{"compound": "MoCoNiSi3", "space_group": "R3m", "system": "(11-20) surface plane, 5.7 Å thin film", "method": "PBE", "density of states within about 0.2 eV of the Fermi energy [states/eV per atom]": 0.728}
{"compound": "TaGeSi", "space_group": "Fdd2", "system": "(010) surface, 6.5 Å film", "method": "LDA", "surface energy [J/m2]": 2.3}
{"compound": "Na4Mg2Se3S", "space_group": "Fmm2", "method": "MACE-MPA-0 (machine-learned potential)", "S-wave velocity of the polycrystalline material [km/s]": 2.208, "Debye temperature ΘD from the average sound velocity [K]": 241.5}
{"compound": "In6Te3Se2S", "space_group": "Cm", "system": "sheet, 1 ML", "method": "r2SCAN", "remark": "doubtful", "E_vac − E_CBM [eV]": 4.0}
{"compound": "MgO (magnesium oxide)", "space_group": "P4_2/mnm", "system": "(100) surface plane, 13.9 Å thin film", "method": "rigid-ion Morse (force field)", "surface energy [J/m2]": 0.9, "measured": "MgO (Fm-3m): surface energy = 1.15 J/m² (single crystal, (100) face, 298 K, in air, cleavage)"}
{"compound": "Ge5STe4", "space_group": "Cm", "system": "(010) surface plane, 8.1 Å thin film", "method": "LDA", "E_vac − E_CBM [eV]": 4.3}
{"compound": "SnSiO4", "space_group": "Pc", "system": "(010) surface plane, 10.7 Å thin film", "method": "LAK", "ionization potential (IP) [eV]": 8.4}
{"compound": "CdInGaSe4", "space_group": "I-4", "method": "r2SCAN", "Γ-point frequency of the computational cell's topmost phonon branch [cm-1]": 249.0, "ΔE_mix vs. I-4 CdGa2Se4 and I-4 CdIn2Se4 [meV atom⁻¹]": -0.337}
{"compound": "wurtzite-derived magnesium germanium nitride", "system": "C_N (site 2 of 2), 12.5% C-doped", "method": "WC", "total magnetization of the cell [Bohr magnetons]": 1, "maximum local spin moment [Bohr magnetons]": 0.396}
{"compound": "LiHS (lithium hydrosulfide)", "space_group": "Pmc2_1", "system": "Br_S (site 1 of 2), 1 in every 8 substituted", "method": "PBE", "calculated widest band gap in the vicinity of the Fermi level [eV]": 1.746, "calculated ε(lowest unoccupied) − ε(highest occupied) [eV]": 1.746}
{"compound": "YAl2N3", "space_group": "Cmc2_1", "method": "r²SCAN+rVV10", "remark": "doubtful: it includes the strain energy of another functional's geometry", "formation energy [eV per atom]": -1.8}
{"compound": "TaNi2", "system": "(110) film, roughly 11 angstroms thick", "method": "LDA", "E_vac − EF [eV]": 5.0}